Computed values

| Formula | Symmetry | Functional | Computed band gap [eV] |
|---|---|---|---|
| AgBTe2 | I-42d, No. 122 | r2SCAN+rVV10 | 1.39 |